DFT results

Crystal	Symmetry	Case	Theory	ρ [g/cm³]	Average nearest-neighbor distance [angstrom]	Unit-cell parameter a [angstrom]	Unit-cell parameter b [angstrom]	Unit cell dimension c [angstrom]
MgSnO2 (magnesium tin oxide)	Pmm2, No. 25	Pmm2-ordered, unlike-pair fraction 75%	r2SCAN+D3(BJ)	4.391	2.033	5.451	5.456	8.901